DFT results

The (100) surface of monoclinic CoPdNi (C2/m, monoclinic) (10.6 Å thick film) was studied in DFT-PBEsol, where its DOS within ~0.2 eV of EF equals 1.057 states/eV per atom, its spin polarization ratio near the Fermi energy equals -72.01 % and its largest single-site spin moment (m_max) equals 1.915 Bohr magnetons.
Within DFT-HSE06, the (11-20) surface of hexagonal Au2SnBi (P-6m2, hexagonal) (6.7 Å thick film) (remark: doubtful: it includes the strain energy of another functional's geometry) is found to have an E_surf of 0.57 J m-2.
Re substituting for Sc in rock-salt ScSe (Fm-3m) (6.25% Re) was studied in DFT-r2SCAN, where its a-axis length equals 5.494 Å, its mean dopant-site bond length (CN = 6) equals 2.570 Å and its change in cell volume per atom equals 1.832 %.
The (100) surface of tetragonal Sr2Ca2Bi2S (I4/mmm, tetragonal) (7.8 Å thick film) was studied in DFT-HSE06 (remark: doubtful: it includes the strain energy of another functional's geometry), where its E_surf equals 0.67 J m-2.
hexagonal CrRu3 (P63/mmc, hexagonal) was studied in DFT-PBEsol, where its a-axis length equals 5.323 Å, its c-axis length equals 4.188 Å, its density equals 11.48 g/cm³, its average nearest-neighbor distance equals 2.581 Å and its shortest nearest-neighbor distance equals 2.581 Å.
Within DFT-PBEsol, monoclinic BeZnTe2 (Cm, monoclinic) is found to have a θD^el of 266.4 K.
Within DFT-HSE06, the Bi_Pd defect in orthorhombic SrPdPt2O6 (Cmmm, orthorhombic) (on 1 of 4 sublattice sites) (remark: doubtful: a missing or small moment may come from starting with too little spin, or none) is found to have a computed ε(lowest unoccupied) − ε(highest occupied) of 0.000 eV.
A neutral Al-on-Cu antisite in AgCuAl6 (Fm-3m) (32-atom cell) was studied in DFT-r2SCAN, where its DOS within ~0.4 eV of EF equals 0.377 states/eV per atom.
Within DFT-r2SCAN, a neutral Ti vacancy (next to 4 Au and 8 Ti) in Ti4AuAg (P4/mmm) (24-atom cell) is found to have a DOS within ~0.4 eV of EF of 0.796 states/eV per atom.
Within DFT-r2SCAN, a slab cut parallel to the (001) plane of ZrTaSi (film thickness ~7 Å, plane indexed on the ordered lattice, Nb replacing the outermost Zr atoms) is found to have a computed E_gap of 0.00 eV.
Within HISS, the (11-20) surface of SrMg2Pt (R3m) (13.8 Å film) is found to have an electron work function of 3.07 eV.
Within DFT-r2SCAN, the Cd_Sn (q = 0) defect in rhombohedral cadmium metastannate (40-atom simulation cell) is found to have a total spin magnetic moment of the cell of 2 Bohr magnetons and a largest single-site spin moment (m_max) of 0.264 Bohr magnetons.
tetragonal Cu2InAlS4 (I-42m, tetragonal) was studied in DFT-PBEsol, where its electron effective mass equals 0.13 m₀.
W substituting for As in TaAs (I41md) (10% W) was studied in DFT-HSE06, where its computed ε(lowest unoccupied) − ε(highest occupied) equals 0.000 eV.
Within DFT-HSE06, the Au_Pd defect in tetragonal SrMg4Pd2 (P42/mnm, tetragonal) (on 1 of 8 sublattice sites) is found to have a DOS within ~0.4 eV of EF of 0.357 states/eV per atom.
The Sc_Nb defect in rhombohedral Zr2Nb3Fe (R-3m, rhombohedral) (x_Sc = 16.7%) was studied in DFT-PBEsol, where its DOS within ~0.4 eV of EF equals 0.934 states/eV per atom.
Within AM05, orthorhombic SrTaNO2 (Pmc21, orthorhombic) is found to have a ΔEf of -2.56 eV/atom.
tetragonal HfRuPdGa (I-4m2, tetragonal) was studied in DFT-HSE06, where its DOS within ~0.2 eV of EF equals 0.208 states/eV per atom and its ⟨vF⟩ equals 8.626 10⁵ m/s.
Sc substituting for Se in beta-InSe (P63/mmc) (1 in 16) was studied in r2SCAN+rVV10 (remark: doubtful), where its substitution energy E_sub equals 2.07 eV.
Within DFT-r2SCAN, monoclinic Mn8P2Sb5As (Cm, monoclinic) (remark: doubtful: it relaxed to a cell whose proportions differ from the given one's by over 8%) is found to have a DOS within ~0.4 eV of EF of 0.430 states/eV per atom, a spin polarization ratio near the Fermi energy of 7.50 %, a largest single-site spin moment (m_max) of 3.936 Bohr magnetons and an energy relative to the composition-weighted average of Mn4PAs3 and Mn4PSb3 in their Pm forms of 25.13 meV per atom.
Within DFT-PBEsol, orthorhombic MgZn2CdO4 (Pmmm, orthorhombic) is found to have a density of 6.528 g/cm³, an average nearest-neighbor distance of 2.131 Å, an a-axis length of 3.073 Å, a unit-cell edge length b of 4.391 Å, a c-axis length of 6.248 Å and an average distance from Cd to its 6 nearest neighbors of 2.276 Å.
tetragonal Ga4Si2SeS (I-4, tetragonal) was studied in DFT-r2SCAN, where its θD^el equals 362.2 K.
Within DFT-HSE06, the Ca_Zn (q = 0) defect (8-fold site) in trigonal Ca2Au3Zn6 (P31m, trigonal) (33-atom simulation cell) is found to have a DOS within ~0.4 eV of EF of 0.343 states/eV per atom.
Within DFT-r2SCAN, the Se_Ti defect in MgAgAs-type TiPtGe (on 1 of 8 sublattice sites) is found to have an a-axis length of 5.973 Å, a mean dopant-site bond length (CN = 4) of 2.638 Å and a change in cell volume per atom of 1.309 %.
Within DFT-r2SCAN, monoclinic Ta3NbCr4B8 (Cm, monoclinic) is found to have a computed E_gap of 0.00 eV.
Within DFT-r2SCAN, orthorhombic Sc2Mn3Cd4 (Fmmm, orthorhombic) is found to have a magnetization M of 1.16 μB per atom.
Sr2Ca2Au (C2/m) was studied in DFT-HSE06, where its DOS within ~0.4 eV of EF equals 0.821 states/eV per atom.
The (100) surface of tetragonal U2Ru2Sn (P4/mbm, tetragonal) (7.5 Å thick film) was studied in DFT-HSE06, where its DOS within ~0.2 eV of EF equals 0.556 states/eV per atom.
tetragonal Nb2MoGa2 (P4/mbm, tetragonal) was studied in r2SCAN-L, where its DOS within ~0.4 eV of EF equals 0.443 states/eV per atom.
The In_Al defect (next to 6 Al, 6 Ni and 2 Pt) in orthorhombic PtNi2Al3 (Pmmm, orthorhombic) (on 1 of 12 sublattice sites) was studied in DFT-PBEsol, where its DOS within ~0.4 eV of EF equals 0.414 states/eV per atom.
Within DFT-r2SCAN, the (10-10) surface of hexagonal CaPtSn (P-62m, hexagonal) (12.7 Å thick film) is found to have an electron work function of 3.03 eV.
The Sn_Sb defect in tetragonal La2YSb2 (P4/mbm, tetragonal) (on 1 of 16 sublattice sites) was studied in DFT (LDA) (remark: doubtful: it includes the strain energy of another functional's geometry), where its substitution energy E_sub equals 0.67 eV.